Within PET-MAD-S 1.6 (machine-learned potential), SrPbHfTiO₆ in Pmm2, #25 (uniaxial strain ∥ [100]: -3.6%, transverse dimensions constant) is found to have an elastic strain energy of 16.17 meV/atom and a longitudinal stress in uniaxial tension (+) or compression (−) of -11.15 GPa.
Within PET-OMAD-S (machine-learned potential), Ba₂NbTiO₆ in P4/mmm, #123 ((110)-plane biaxial strain: -1%) is found to have an elastic strain energy of 2.838 meV/atom and a mean in-plane stress (negative in compression) of -3.525 GPa.